Within GGA-PBEsol, Sc2AlGaW2O12 (P-3, No. 147) is found to have a hole mass (harmonic mean over directions) of 1.020 m_e, a shear modulus (Hill average) of 97.06 GPa, a Young's modulus (Hill average) of 248.9 GPa, a highest zone-centre vibration of the computed cell of 809.0 cm⁻¹, an energy of mixing from ScAlWO6 and ScGaWO6 in the P-31c structure of -0.603 meV/atom and a Poisson's ratio (Hill average) of 0.282. BaSeSO6 (R3) was studied in LDA, where its hole mass (harmonic mean over directions) equals 1.974 m_e, its highest zone-centre vibration of the computed cell equals 1229 cm⁻¹ and its energy of mixing from BaS2O6 and BaSe2O6 in the R3 structure equals 6.042 meV/atom. Ta2Cu2In (I4/mmm, No. 139) was studied in GGA-PBEsol, where its formation energy equals 0.16 eV/atom. Within HSE06, MgAg2SiSe4 (I-42m) (remark: doubtful) is found to have a calculated band gap of 0.44 eV. TiCoCu (Cmcm) was studied in GGA-PBEsol, where its density of states within about 0.2 eV of the Fermi level equals 0.430 states/eV per atom, its shear modulus (Hill average) equals 64.56 GPa, its Young's modulus (Hill average) equals 173.4 GPa, its Poisson's ratio (Hill average) equals 0.343, its longitudinal speed of sound in a polycrystal equals 5.909 km/s and its transverse speed of sound in a polycrystal equals 2.887 km/s. Within revPBE0, MgZnCuInS4 (I-4) (+2.25% shear strain between [001] and [110]) is found to have a calculated smallest direct gap of 2.974 eV. Hf2TiSe6 (R-3, No. 148) (biaxial ε∥ = -1.5%, (0001) plane) was studied in rVV10, where its calculated band gap equals 0.00 eV. Mg3BeH4F4 (C2, No. 5) was studied in mTASK, where its calculated band gap equals 10.70 eV.